DFT results

Task: estimate the r2SCAN result for tetragonal Ni5Pd2Zn in I4/mmm.
Answer: D(E) averaged from about 0.2 eV below to about 0.2 eV above EF 0.968 states/eV per atom, electron spin polarization in an energy window around EF -68.94 % and maximum local spin moment 0.617 Bohr magnetons

Task: estimate the LDA (VWN) result for HfMnC in P-62m.
Answer: D(E) averaged from about 0.2 eV below to about 0.2 eV above EF 0.513 states/eV per atom

Q: What does LDA give for tetragonal Pb2Cd2SeTe3 in I4/mmm (on the lattice of Sn2Cd2SeTe3)?
A: The D(E) averaged from about 0.2 eV below to about 0.2 eV above EF is 0.269 states/eV per atom.

Q: What does PBEsol give for D022 VPt3 in I4/mmm (-3% uniaxial strain along [001])?
A: The D(E) averaged from about 0.2 eV below to about 0.2 eV above EF is 0.948 states/eV per atom, the average vF is 2.879 10⁵ m/s, the electron spin polarization in an energy window around EF is 15.37 %, the maximum local spin moment is 0.232 Bohr magnetons, the E_strained − E_unstrained is 8.851 meV per atom and the σ (uniaxial, tension positive) is -6.647 GPa.
Experimentally, unstrained VPt3 (phase not stated) has an ordered moment of 1 μB (for V, 1.7 K, atomically ordered).

Task: estimate the HSE06 result for tetragonal LaAu4Al3 in P4/mmm.
Answer: D(E) averaged from about 0.2 eV below to about 0.2 eV above EF 0.470 states/eV per atom

Q: What does PBEsol+SOC give for cubic UPt4Sn in F-43m?
A: The D(E) averaged from about 0.2 eV below to about 0.2 eV above EF is 1.473 states/eV per atom, the maximum local spin moment is 1.510 Bohr magnetons and the maximum absolute m_orb over all atomic sites is 2.135 Bohr magnetons.

Q: What does PBEsol give for Ti4TaC5 in I4/m (at 10 GPa)?
A: The D(E) averaged from about 0.2 eV below to about 0.2 eV above EF is 0.220 states/eV per atom.

Task: estimate the r2SCAN result for tetragonal Y2CoPt3Si4 in P-4m2.
Answer: D(E) averaged from about 0.2 eV below to about 0.2 eV above EF 0.386 states/eV per atom, electron spin polarization in an energy window around EF 6.91 %, G_Hill 63.71 GPa, VRH-averaged elastic modulus E 168.8 GPa, single-crystal elastic constant C11 244.1 GPa and single-crystal elastic constant C12 86.94 GPa

Task: estimate the r2SCAN result for CeAuGe in P63mc (-2.4% biaxial strain in the (11-20) plane) (remark: doubtful: the average over energy may be far from the value at the Fermi level itself, and can even change the other way).
Answer: D(E) averaged from about 0.2 eV below to about 0.2 eV above EF 2.510 states/eV per atom

Q: What does PBEsol give for monoclinic IrNiCu2 in C2/m?
A: The D(E) averaged from about 0.2 eV below to about 0.2 eV above EF is 1.005 states/eV per atom, the average vF is 2.788 10⁵ m/s, the G_Hill is 87.25 GPa, the VRH-averaged elastic modulus E is 232.8 GPa, the Voigt-Reuss-Hill Poisson ratio ν_VRH is 0.334 and the longitudinal wave velocity of the polycrystalline aggregate is 5.150 km/s.

Task: estimate the PBEsol+SOC result for UPS in I4/mmm (remark: doubtful).
Answer: D(E) averaged from about 0.2 eV below to about 0.2 eV above EF 1.399 states/eV per atom, maximum local spin moment 0.841 Bohr magnetons and maximum absolute m_orb over all atomic sites 1.142 Bohr magnetons
Experiment gives UPS (ZrSiS type, P4/nmm) an ordered moment of 1.6 μB (for U).

Q: What does GAM give for hexagonal Zr2AlO in P6_3/mmc (on the lattice of Ti2AlO)?
A: The D(E) averaged from about 0.2 eV below to about 0.2 eV above EF is 0.475 states/eV per atom.